DFT results

DFT (r2SCAN) run on Sr3FeN3 (space group P63/m) finished: largest atomic moment = 1.70 μB, magnetisation = 0.00 T, size of the spin polarisation at Fermi level = 0.00 %, lead of parallel spins over the best other order = -61.3 meV per magnetic atom
r2SCAN+rVV10 run on ZrN2O5 (space group P-1) finished: density = 3.28 g/cm³, energy above competing phases = 54 meV/atom, cohesive energy = 5.24 eV/atom
G0W0@r2SCAN run on Ba2Si(BF4)2F6 (space group R3) finished: computed excess of the least direct gap over the band gap by G0W0, before the exciton = 0.01 eV
DFT (r2SCAN) run on SrBr2 (space group Pbca), (100) surface finished: surface energy = 0.29 J/m²